Computed values

crystal	symmetry	system	method	remark	result
InGaZnO₄ quenched into the amorphous state at 3 K ps⁻¹	-	In atom (neighbours O at 2.05, 2.09, 2.12, 2.18 and 2.19 Å; nearest metal In at 3.08 Å; 2.38 Å from the defect) at an O vacancy (charge +2; the missing O was bonded to 2 In, 1 Ga and 1 Zn; nearest metals In at 2.4 Å, In at 2.5 Å, Zn at 2.5 Å, Ga at 2.9 Å and Ga at 3.4 Å)	r²SCAN ΔSCF	not checked against measurements; a learned potential made the glass; without the cell's charged background, about 0.2 eV higher per unit of positive charge	In 3d chemical shift in binding energy, referenced to the average of all In sites in the defect-free film 0.40 eV
amorphous multicomponent oxide with In, Ga and Zn cations in a mole ratio of 10:1:1	-	In atom (bonded to 6 O; to 5 O without the defect; 3.73 Å from the defect) at an O vacancy (charge 0; the missing O was bonded to 3 In; nearest metals In at 1.7 Å, In at 2.1 Å, In at 2.1 Å, In at 3.1 Å and In at 3.6 Å)	r²SCAN	such values missed their lab check, which had only other elements; a learned potential made the glass	¹¹⁵In NQCC (C_Q) 255 MHz; electric field gradient asymmetry parameter 0.78
bare (1̄11) surface of the monoclinic polymorph of ZrO₂	-	ordered monolayer of the carboxylic acid C13H26O2 (R-COOH → RCOO* + H*, R = dodecyl, H* on a surface anion), areal density 4.51 nm⁻², 2-molecule supercell	optB88-vdW on rev-vdW-DF2 geometries	this kind of calculation missed its lab check; such changes were mostly too negative	work function change upon coating (vacuum level shift, no band bending) -1.29 eV
Cl substitution for Si at the (103)[010] symmetric tilt GB in C11b-type MoSi₂	-	lowest-energy site, one solute atom per 0.99 nm²	r²SCAN	-	shortest Cl–Mo interatomic distance involving the solute 2.48 Å; shortest Cl–Si interatomic distance involving the solute 2.54 Å; Bader charge of the Cl solute -0.75 e; Voronoi volume of the Cl solute 14.6 Å³
P-4m2 phase of Si₃Ge in which bismuth substitutes for 4.17% of the silicon atoms (1.5×10²¹ dopants per cm³)	-	ordered alloy, periodic array of neutral dopants, site beside 2 Si and 2 Ge, at the undoped r2SCAN lattice, a competing form, moved to the site beside 4 Si, site symmetry -42m	r²SCAN	not checked against measurements	energy relative to the preferred form with site symmetry mm2 0.17 eV; average Bi nearest-neighbor distance 2.630 Å; displacement of the Bi atom from its ideal lattice site 0.00 Å
gas-phase reaction AuMe(PEt3) → AuMe + PEt3	-	-	a collision-limit estimate on ωB97M-V//PBE0-D3(BJ)	not checked against measurements	upper limit of log10 k∞ (k∞ in s⁻¹) at 200 °C -4.1; upper limit of log10 k∞ (k∞ in s⁻¹) at 300 °C -0.3; upper limit of log10 k∞ (k∞ in s⁻¹) at 400 °C 2.4
the Σ43 (761)[-111] symmetric tilt grain boundary in bcc Nb	-	-	r²SCAN	not checked against measurements	work of decohesion to relaxed, pristine free surfaces 3.92 J/m²; energy per unit area to cleave the defect-free crystal along the boundary planes 4.65 J/m²
HfZrO4	Pc	Si migration by the interstitial mechanism, an ordered alloy, path: the lowest for long-range travel along one line, charge +4	HSE	a rival form or path lies close; not checked against measurements	migration volume (positive if pressure raises the barrier) -2.7 Å³; slope of migration energy vs. tensile biaxial strain in the (001) plane 140 meV/%; slope of the hopping barrier versus tensile strain for uniaxial loading along [100] 82 meV/%
gaseous Al(CH3CH(CH3)O)Cl2	-	10 Pa in 100 Pa of N2	unimolecular rate theory on ωB97M(2)//PBE0-D3(BJ)	the same calculation in ωB97M-V missed its lab check on main-group rates	log₁₀ of the overall single-step unimolecular decomposition rate (s⁻¹) at 100 °C -5.4; log₁₀ of the overall single-step unimolecular decomposition rate (s⁻¹) at 200 °C -0.7; log₁₀ of the overall single-step unimolecular decomposition rate (s⁻¹) at 300 °C 1.7; log₁₀ of the overall single-step unimolecular decomposition rate (s⁻¹) at 400 °C 3.4; temperature at which the total single-step unimolecular decomposition rate constant reaches 0.01 s⁻¹ 165 °C
amorphous multicomponent oxide with In, Ga and Zn cations in a mole ratio of 2:1:3	-	O atom (neighbours Zn at 1.92 Å (which has 4 O), Ga at 2.02 Å (5 O), In at 2.26 Å (5 O), In at 2.37 Å (5 O); 2.54 Å from the defect) at an O vacancy (charge +1; the missing O was bonded to 2 In and 2 Zn; nearest metals In at 1.8 Å, Zn at 1.8 Å, Zn at 2.4 Å, In at 2.4 Å and Zn at 3.7 Å)	r²SCAN	a learned potential made the glass; it may ionize in a larger cell; this form is never the stable one in HSE06	integrated s spin density within the atom's PAW sphere 0.005 electrons; p-electron spin moment of the atom within its PAW sphere 0.061 electrons
thermal ALD cycle MoO₂F₂ / purge / Si₂H₆ / purge for Mo on Mo(110)	-	doses: 10 Pa for 2 s then 100 Pa for 10 s, with 5 s purges	a mean-field microkinetic model on optB88-vdW//rev-vdW-DF2 (worse than guessing on published processes)	this model missed its lab check; some by-products' volatility is assumed; saturation is unsure, as dense layers rebuild the surface; no growth of Mo, with solid SiO2 favoured; that may be false, as this functional puts deposition too far uphill	net per-cycle Mo growth at 100 °C 0.00 atoms/nm²; net per-cycle Mo growth at 200 °C 0.00 atoms/nm²; net per-cycle Mo growth at 300 °C 0.00 atoms/nm²; net per-cycle Mo growth at 400 °C 0.00 atoms/nm²
(100) face of β-ZrF₄	-	reaction Zr* + F* + CF3COOH(g) → Zr(CF3COO)* + HF(g) at a top Zr atom (originally bonded to 6 F), 1.54 nm² surface cell	ωB97M-V//r²SCAN+rVV10	not checked against measurements	ΔE_uptake of the ligand -0.43 eV